{"formula": "amorphous MgSiO3", "case": "reaction Mg-O + HF → Mg-F + H-O of one molecule with one Mg-O bond, at one 2.35 Å bond picked as typical, with the attacked Mg bonded to 6 O, and the leaving O to 1 Si and 3 Mg at angles of 79°, 113° and 126° to the bond, in the product", "xc": "r2SCAN+rVV10", "remark": "a learned potential made the glass; other bonds change too; the molecule falls apart with no barrier", "r(Mg_attacked–O_leaving) [Å]": 3.17, "Mg···F separation of the attacked centre and the guest molecule's F [Å]": 2.01, "d(F_molecule–H_transferred) [Å]": 3.33, "distance between the leaving-group oxygen and the transferring hydrogen [Å]": 0.97}
{"formula": "MgAl2O4 (amorphous)", "case": "reaction Mg-O + H2O → Mg-OH + H-O of one molecule with one Mg-O bond, at one 2.14 Å bond picked for a low product, with the attacked Mg bonded to 5 O, and the leaving O to 2 Al and 2 Mg at angles of 106°, 116° and 130° to the bond, with the molecule beside it, before it reacts", "xc": "r2SCAN+rVV10", "remark": "a learned potential made the glass; other bonds change too", "r(Mg_attacked–O_leaving) [Å]": 3.47, "Mg···O separation of the attacked centre and the guest molecule's O [Å]": 2.07, "d(O_molecule–H_transferred) [Å]": 1.06, "distance between the leaving-group oxygen and the transferring hydrogen [Å]": 3.39}